Simulation summary

Cd5 Pb1 S5 Se1 in #156 (at 0.5 gigapascals) was studied in r2SCAN, where its effective mass of electrons equals 0.26 m_0. Within LDA, Al1 As1 Ga1 Sb1 in #160 (+2% [0001] uniaxial strain) is found to have a strain energy of 3.397 meV/atom and a tension-positive uniaxial stress of 2.254 GPa.